Calculated properties

Crystal & Symmetry & System & Method & Remark & Result \\
\hline
CdHg3Se2Te2 & R3m & (11-20) surface, 6.7 Å film & r2SCAN & - & ionization potential 5.35 eV \\
cobalt nickel selenide (CoNi$_{2}$Se$_{4}$) & C2/m, No. 12 & (0 0 1) slab, 10.6 Å film & BEEF-vdW & doubtful: it includes the strain energy of another functional's geometry & surface energy 0.90 J/m2 \\
1T-niobium diselenide & P$\bar{3}$m1, No. 164 & - & LDA & - & density of states within about 0.4 eV of the Fermi level 0.547 states/eV per atom \\
barium silver oxide (BaAgO$_{2}$) & Cmmm, No. 65 & - & r2SCAN & - & elastic Debye temperature 351.1 K \\
Ag3 Au1 Mg2 Sr2 Zn2 & C2, No. 5 & - & PET-MAD-S 1.6 (machine-learned potential) & - & bulk modulus 48 GPa \\
Ruddlesden–Popper Sr$_{3}$Ti$_{2}$O$_{7}$ & I4/mmm, No. 139 & substitutional Au impurity at the Ti site (Au$_\text{Ti}$), 1 in 8 & PET-OMat-S (machine-learned potential) & - & substitution energy 10.70 eV \\
nickel gold tin antimonide (NiAuSnSb) & P3m1, No. 156 & - & r2SCAN & - & lattice constant a 4.139 Å; lattice constant c 5.365 Å; density 10.35 g/cm³; mean distance to the nearest neighbour 2.641 Å; shortest distance between two atoms 2.616 Å \\
Nb17FeS18 & R3m & - & r2SCAN+rVV10 & - & density of states within about 0.4 eV of the Fermi level 0.533 states/eV per atom \\
Ti-Cu-Ga compound Ti$_{3}$CuGa$_{3}$ & C2/m, No. 12 & - & HSE06 & - & density of states within about 0.4 eV of the Fermi level 0.477 states/eV per atom \\
Ta-W-Mo compound TaWMo$_{5}$ & I4mm, No. 107 & neutral W vacancy (V$_\text{W}$), 35-atom cell, from the pure elements & r2SCAN & - & formation energy 4.00 eV \\
La2Si2O7 & C2/m & - & PBEsol & without LO-TO splitting & highest zone-center phonon 1001 cm-1 \\
Al2 Se4 Te1 & I4/m, No. 87 & neutral Te antisite on the Se site (Te$_\text{Se}$), 28-atom cell, from the pure elements & r2SCAN & - & formation energy 0.68 eV \\